Calculated properties

Cu3Au-type Pt₃Ti, substitutional cadmium impurity at the titanium site (Cd(Ti)), 1 out of 8 by rev-vdW-DF2 (remark: doubtful) -> density of states within about 0.4 eV of the Fermi level 0.463 states/eV per atom
In₄Y₃ in #148, substitutional cadmium impurity at the indium site (Cd(In)) (8-fold site), 1 out of 16 by mBEEF -> density of states within about 0.4 eV of the Fermi level 0.615 states/eV per atom
SnZr₅Ge₂ in #69, substitutional gallium impurity at the tin site (Ga(Sn)), 1 out of 4 by GGA-PBEsol -> density of states within about 0.4 eV of the Fermi level 0.949 states/eV per atom
Zn₃Ni₂Ge in #227, substitutional platinum impurity at the nickel site (Pt(Ni)), 1 out of 8 by r²SCAN -> density of states within about 0.4 eV of the Fermi level 0.321 states/eV per atom
Fe₂Pd₅Ni in #139 by r²SCAN -> density of states within about 0.4 eV of the Fermi level 0.701 states/eV per atom, spin polarisation near the Fermi level -57.09 %, largest spin moment on one atom 3.438 μB
ZnCaBa in #129, substitutional silver impurity at the zinc site (Ag(Zn)), 1 out of 8 by r2SCAN+D4 -> density of states within about 0.4 eV of the Fermi level 0.899 states/eV per atom
Pt₂Ru₃La₈ in #2, neutral platinum on the lanthanum site (Pt(La)) (site 2 of 4), 26-atom supercell by rev-vdW-DF2 -> density of states within about 0.4 eV of the Fermi level 0.639 states/eV per atom
corundum-type Ti2O3 in R-3c, Cd substituting for Ti, 1 in 16 by optB86b-vdW+U -> density of states within about 0.4 eV of the Fermi level 0.344 states/eV per atom